HSE06 ΔSCF on r2SCAN+rVV10 geometries gives a Ru atom (in O2Ru; bonded to 2 O, and to Cl of the surface) of reacted RuO4 (split into ClO2Ru (with Cl from the slab, on Si) and 2 × O (on Si)) on (111) face of silicon whose topmost atoms each carry a single chlorine atom (0.87 nm⁻² coverage) (remark: its lab check passed, but had no case like this; its calibration, in a metal, may not carry over; other products may be lower; less sure, as electrons probably drifted into a level that the hole pulls down; functionals disagree widely; less sure for a transition metal in a compound) a binding energy E$_b$ of the ruthenium 3d5/2 level with respect to the vacuum level of the surface without adsorbates (calibrated to one measured line) of 288.43 eV. r2SCAN+rVV10 predicts that C2H6 adsorbed on bare Al(111) (coverage 0.91 per nm², intact) has a closest-contact distance between adsorbate H and surface Al atoms not bonded to each other of 3.13 Å, a maximum adsorption-induced C–H bond length change of 0.003 Å and a largest Δr(C–C) upon adsorption of -0.001 Å. r2SCAN gives $\mathrm{Ir_{i}}$ diffusion in hexagonal NbSi$_2$ [P6$_2$22, #180] a net Bader charge of the Ir atom in the transition state of -1.92 e, a magnetic moment of Ir at the transition state of 0 μB, a V$_{rel}$ (saddle point) of 20.7 Å3, a shortest Ir–Si separation in the transition-state geometry of 2.23 Å and a shortest Ir–Nb separation in the transition-state geometry of 2.59 Å. r2SCAN-D4/SMD//B3LYP-D4 predicts that the oxidation of GeH(SiH$_3$)(OH)-SiH$_3$ (cluster model of SiGe) at the Ge-Si bond by CH₃CO₃H in the presence of HF in water (3 additional explicit water molecules, 1 M preassociated etchant, stepwise oxidation) (remark: this method missed its lab check; ωB97M-V's barriers for Ge and SiGe are far above those from measured etch rates) has a ΔG‡(25 °C, largest rise from reactants or any earlier minimum) of 54.7 kJ/mol and a log10 k (Eyring, per bond, k in s⁻¹, 25 °C, 1 M preassociated etchant) of 3.2. r2SCAN predicts that an O atom (bonded to 3 In; 3.47 Å from the defect) at interstitial H (charge -1; as a hydroxyl; nearest metals Ga at 2.3 Å, Ga at 2.5 Å, In at 2.6 Å, In at 3.1 Å and In at 3.2 Å) in non-crystalline In–Ga–Zn oxide with [In]:[Ga]:[Zn] = 3:2:1 (remark: not checked against measurements; a learned potential made the glass; metals trap two of the electrons, and in HSE06 such forms are almost never as stable as charge +1; includes a lasting rearrangement of the glass; without the cell's charged background, about 0.2 eV higher per unit of positive charge; with the core hole its sign may differ) has an initial-state O 1s binding energy relative to the average for oxygen in the defect-free film of -0.27 eV and a ΔE$_B$(O 1s, initial state) with respect to the same site in the defect-free cell of -0.32 eV. HSE06+D3(BJ) predicts that near-interface V_S, amorphous HfO$_2$ on 1L MoS$_2$ (1.5 Å from interface 1 on the monolayer MoS$_2$ side, 3-fold Mo-coordinated site) (remark: one site in one model; shallow levels aren't counted; a nearby site is lower; a lower state of another sort isn't counted; a broken-symmetry spin state) has a stable charge state with the Fermi level at the VBM of monolayer MoS$_2$ of 1 e and an equilibrium charge state (E$_F$ at the 1L-MoS$_2$ CBM) of -2 e. r2SCAN on HSE06 geometries predicts that the ($\mathrm{Al_{Mg}}$–$\mathrm{V_{Mg}}$) defect complex in MgO (charge 0, spin 1/2, about Cs symmetry, nucleus: O with 5 Mg at 2.00 to 2.07 Å, 3.05 Å from the atom with the most spin, mean of 2 alike) (remark: HSE06, which gave the structure, may spread the hole too far; its structure isn't quite that of the measured centre; in a test radical the isotropic part was over 25% off the all-electron value) has an isotropic part of the ¹⁷O hyperfine tensor of -7.52 MHz and a ¹⁷O anisotropic HFCC A$_{aniso}$ (A∥ = A$_{iso}$ + 2A_aniso) of -10.3 MHz. optB88-vdW//rev-vdW-DF2 gives the reaction Al(C2H5)(EtCp)* → Al(EtCp)* + C2H5* on Al/Ru-terminated RuAl(110) (remark: this method puts whole depositions too far uphill; an adsorbate's ring lies on the surface, and has nearly left its metal) a reaction energy with each species adsorbed separately of 0.04 eV. r2SCAN+rVV10 gives the reaction Zn-O + H2 → Zn-H + H-O of one molecule with one Zn-O bond in InGaZnO$_4$ with an amorphous structure (at one 1.97 Å bond chosen for a low-energy saddle point, where the Zn under attack has 4 O neighbours and the leaving O has 2 Zn and 2 In, its other bonds lying at 84°, 113° and 166° to this one) (remark: a learned potential made the glass; other bonds change too; reducing the cations instead may be far more favourable) a ΔZPE of reaction (vs. free molecule + bare glass) of 0.25 eV. r2SCAN gives a Ga atom (bonded to 5 O; 3.31 Å from the defect) at interstitial H (charge -1; as a hydroxyl; nearest metals In at 2.6 Å, In at 2.6 Å, In at 2.6 Å, Ga at 2.8 Å and In at 2.9 Å) in amorphous indium-gallium oxide (2:1 In:Ga) (remark: not checked against measurements; a learned potential made the glass; it may ionize in a larger cell; metals trap two of the electrons, and in HSE06 such forms are almost never as stable as charge +1; without the cell's charged background, about 0.2 eV higher per unit of positive charge; with the core hole its sign may differ) an initial-state Ga 1s binding energy relative to the average for gallium in the defect-free film of -0.41 eV and a ΔE$_B$(Ga 1s, initial state) with respect to the same site in the defect-free cell of -0.07 eV. r2SCAN+rVV10 gives the reaction O-H* + O-P(NMe2)2* → (O)2P(NMe2)* + HNMe2 (later ligand exchange; following O-H* + P(NMe2)3 → O-P(NMe2)2* + HNMe2; the grafted P is bonded to one O of the surface) on amorphous SiO2 with 4.1 OH per nm² (1.45 nm² cell) (remark: one patch of a glass that a learned potential made) a ZPVE correction to the barrier of -0.01 eV and a zero-point energy correction to ΔE, products separated of -0.03 eV. rev-vdW-DF2 predicts that an ordered monolayer of the carboxylic acid C12H22O2 (R-COOH → RCOO* + H*, R = undec-10-enyl, H* on a surface anion) on bare AlN(10-10) (2.59 molecules per nm², 2 per cell) (remark: this kind of calculation missed its lab check) has a monolayer height, measured from the uncoated surface's highest atom to the molecules' highest atom with H omitted of 8.1 Å. HSE06 predicts that hydrogen at an interstitial site near the junction of orthorhombic-phase HfO$_2$(100) and amorphous SiO$_2$ (4.0 Å into orthorhombic HfO$_2$ from interface 2, bonded to 1 O in charge state +1 and to 3 Hf in charge state -2) (remark: one site in one model; a metastable level; the H stays a proton, with its electrons on the stack's own atoms; this method missed its lab check; includes rebonding) has an optical charge transition level from 0 to +1 with respect to the VBM of orthorhombic-phase HfO$_2$, positive upward of 3.89 eV, an E(q = +1, geometry of q = 0) − E(q = +1, relaxed geometry) of 1.33 eV and a ΔQ (+1/0) of 3.8 amu^½ Å. B2GP-PLYP-D3(BJ)//ωB97X-D3(BJ) predicts that the gas-phase dissociative ionization e⁻ + S(NEt2)2 → S(NEt2)⁺ + NEt2 + 2 e⁻ (remark: not checked against measurements) has a 0 K thermochemical limit for the reaction of 9.34 eV. one-shot HSE06 on r2SCAN+rVV10 orbitals and geometries predicts that a free-standing (100) film of 6 cation layers cut from body-centred tetragonal (P42/mnm) GaN (4 H$_2$O adsorbed per side per 35 Å², (2×1) surface unit cell, indices of the 5.5 × 5.5 × 3.2 Å bulk cell) (remark: the same calculation in r2SCAN+rVV10 missed its lab check) has a surface energy σ (mean of both faces, relative to the crystal and free H2O at 0 K) of -1.12 J m-2 and a ΔE per adsorbed H$_2$O with respect to the clean film (negative when adsorption is favored) of -1.261 eV. r2SCAN + dilute-defect thermodynamics predicts that a single additional Mo atom in cubic Mo$_3$Si [Pm$\bar{3}$n, #223] (kick-out configuration on an Si site) (remark: not checked against measurements) has an effective energy of formation of the defect at low temperature, stoichiometric crystal of 8.02 eV. LAK on r2SCAN geometries gives an In atom (bonded to 6 O; 3.88 Å from the defect) at an O vacancy holding one H (charge +1; as H on metal; the missing O was bonded to 1 In and 2 Ga; nearest metals Ga at 1.9 Å, In at 2.2 Å, Ga at 2.4 Å, Ga at 2.9 Å and Ga at 3.5 Å) in amorphous indium-gallium oxide (1:1 In:Ga) (remark: such values missed their lab check, which had only other elements; a learned potential made the glass) a ¹¹⁵In NMR quadrupolar coupling parameter C_Q of 230 MHz. r2SCAN gives (V_N + H) near the interface of polar-oriented GaN with overlying Si$_3$N$_4$ (distance from interface 2 6.0 Å, within GaN, (000$\bar{1}$) N-face in contact with Si$_3$N$_4$) (remark: one site in one model; the passivant doesn't stay bonded at the defect; not checked against measurements) an energy gained by binding H, relative to interstitial H 4.9 Å into GaN, for E$_F$ at the GaN valence-band edge of 0.00 eV and a dissociation energy to interstitial H 4.9 Å inside the GaN, Fermi level at the middle of the GaN band gap of 0.00 eV. PBE0-D3(BJ)/SMD//B3LYP-D4 with 12 explicit outer waters gives [Au(SO$_4$)(H$_2$O)$_3$]⁺(aq) + SO$_4$²⁻(aq) ⇌ [Au(SO$_4$)$_2$(H$_2$O)$_2$]⁻(aq) + H$_2$O (ligand, in any protonation state: sulfate) (remark: the same calculation in ωB97M-V/SMD missed its lab check; the method's mean absolute error on like measurements is 3.3 log units) a log10 of the stability constant at 25 °C of 0.6. r2SCAN+rVV10 predicts that the reaction Si-N + CH3OH → Si-OCH3 + H-N of one molecule with one Si-N bond in Si$_2$N$_2$O with an amorphous structure (molecule next to a bond of 1.69 Å taken as typical, not yet reacted, attacked Si having 1 O and 3 N neighbours, leaving N having 3 Si neighbours at 90° and 156° from the bond) (remark: a learned potential made the glass; other bonds change too) has a distance between the attacked Si and the leaving N of 1.71 Å, a d(Si–O) between the attacked atom and the O from the molecule of 3.08 Å, an O(molecule)–H(transferred) distance of 1.00 Å and a N···H distance (leaving atom to transferred atom) of 2.30 Å. r2SCAN+rVV10 gives the etch step *OH + *OH → *O + H2O(g) (H2O forming from OH and a neighbouring OH; once the site has reacted with 2 HCl) on clean (110) facet of rutile-structured TiO$_2$ (1.15 nm² slab cell) (remark: not checked against measurements; a better way to the gas may need less; sensitive to the slab's thickness) an energy change on desorption of the gaseous product of 1.76 eV. HSE06 on r2SCAN geometries gives rhombohedral InGaZnO$_4$ (R3m) with P substituting for 11.1% of the Zn (1.4×10²¹ dopants per cm³) (crystal with separate Ga and Zn layers, neutral dopants in a periodic supercell, undoped r2SCAN lattice parameters, C$_s$ site symmetry, without SOC) (remark: this method missed its lab check; the host is distorted throughout the cell; another form is close in energy, and other methods may prefer it) an optical effective mass of electrons m*$_{opt}$ of 0.487 m_0 and an unscreened plasma frequency of 1.97 eV. DD-PBE0 on HSE06 geometries predicts that Ca on Al's site next to Ga on Al's site in alpha-Al2O3 [R-3c] (charge 0, spin 1/2, about C1 symmetry, nucleus: Al with 6 O at 1.84 to 1.95 Å, 1.95 Å from the atom with the most spin) has a ²⁷Al quadrupolar coupling constant of 4.42 MHz and a Voronoi atomic spin population ρ of 0.002 electrons. ωB97M-V/SMD//B3LYP-D4 with no outer waters predicts that the aqueous conversion of [VO(C3H3O4)(C3H4O4)(OH)]⁺ (distorted octahedral, singlet, ligand bound by 4 carboxyl O, protonated at carboxyl O ×3) to [VO(C3H3O4)(C3H4O4)(OH)(H2O)]⁺ (octahedral, singlet, ligand bound by 3 carboxyl O, protonated at carboxyl O ×3) (balanced by liquid water; ligand, in any protonation state: malonate) (remark: not checked against measurements) has a standard free energy change ΔG° at 25 °C of 17.5 kJ/mol. r2SCAN+rVV10//rev-vdW-DF2 gives Al(N(CH$_3$)$_2$)(Cp)* → Al(N(CH$_3$)$_2$)* + (Cp)* at the Al-terminated NiAl(100) surface (remark: the same calculation in rev-vdW-DF2 missed its lab check; an adsorbate's ring lies on the surface, and has nearly left its metal; the saddle is mainly another motion than the bond's breaking) a reaction barrier measured from the adsorbed reactant of 1.14 eV. r2SCAN+rVV10 predicts that the reaction N-Zr(NEtMe)3* + NH3 + NH3 → N-Zr(NH2)(NEtMe)2* + HNEtMe + NH3 (co-reactant's ligand exchange; following N-H* + Zr(NEtMe)4 → N-Zr(NEtMe)3* + HNEtMe; the grafted Zr is bonded to one NH and one NH2 of the surface) on β-Si3N4(0001) with 6.0 NH2 and 6.0 NH per nm² (1.50 nm² cell) has a lower bound on the imaginary frequency of the transition state of 803 cm^-1. HSE06 on r2SCAN geometries predicts that an In atom (bonded to 4 O; 3.70 Å from the defect) at an O vacancy (charge +2; the missing O was bonded to 2 In and 2 Zn; nearest metals Zn at 2.2 Å, In at 2.5 Å, Zn at 2.6 Å, In at 2.7 Å and Zn at 3.6 Å) in non-crystalline In–Ga–Zn oxide with [In]:[Ga]:[Zn] = 3:1:1 (remark: such values missed their lab check, which had only other elements; a learned potential made the glass) has a ¹¹⁵In NMR quadrupolar coupling parameter C_Q of -152 MHz. HSE06 on r2SCAN geometries predicts that an O atom (bonded to 2 Ga and 1 Zn; 2.79 Å from the defect) at interstitial H (charge -1; as a hydroxyl; nearest metals Ga at 2.5 Å, Ga at 2.5 Å, Ga at 2.6 Å, Ga at 3.0 Å and Ga at 3.1 Å) in amorphous gallium-zinc oxide (2:1 Ga:Zn) (remark: such values missed their lab check; a learned potential made the glass; metals trap two of the electrons; includes a lasting rearrangement of the glass) has a ¹⁷O NMR quadrupolar coupling parameter C_Q of 5.58 MHz. r2SCAN+rVV10 predicts that a shorted capacitor of wurtzite Al0.67Sc0.33N (0001) between Mo(110) electrodes (8 cation planes thick, ordered alloy with zigzag chains of the rarer cation, bcc Mo strained to fit the film, abrupt single-domain model, with 1/3 H added for each outermost cation at its top interface, polarized away from the top interface, at the interface that the polarization points away from) (remark: not checked against measurements) has a height of the film's outermost N atom relative to its last cation plane of 0.89 Å. LAK with a full core hole on r2SCAN geometries predicts that the mean spectrum of 8 random O atoms in non-crystalline In–Ga–Zn oxide with [In]:[Ga]:[Zn] = 2:1:2 (defect-free quenched configuration #5, spectral broadening 1 eV, measured ZnO peak used as the energy calibration standard) (remark: not checked against measurements; a learned potential made the glass) has a maximum cross section σ$_{max}$ of the sole O K-edge absorption peak of 0.91 Mb. RPBE on r2SCAN geometries predicts that Ca in solid solution in hexagonal Pd$_2$Si [P$\bar{6}$2m, #189] (rich limits from the elemental reference phases or the onset of spontaneous vacancy formation, neglecting secondary compound phases) (remark: the same calculation in r2SCAN missed its lab check; this route is in doubt) has an equilibrium E$_a$ for Pd-vacancy-assisted diffusion from the ground-state site, Pd-rich of 3.39 eV and an equilibrium activation energy for diffusion by the Pd vacancy mechanism, relative to its most stable site (Si-rich limit) of 1.16 eV. HSE06 gives the $\mathrm{Ca_{i}}$ defect in zircon (ZrSiO$_4$) (in the energetically most favorable arrangement on its migration route) (remark: not checked against measurements) a min eig(P$_{ij}$), elastic dipole tensor, q = +2, E$_F$ − E$_{VBM}$ = 0 (positive for expansion) of 10.0 eV, a middle of the three eigenvalues of the elastic dipole P, charge state q = +2, Fermi level pinned at the VBM, P > 0 for expansion of 24.7 eV and a maximum eigenvalue of the elastic dipole tensor P$_{ij}$ for q = +2 and E$_F$ = E$_{VBM}$ (positive = expansive) of 30.4 eV.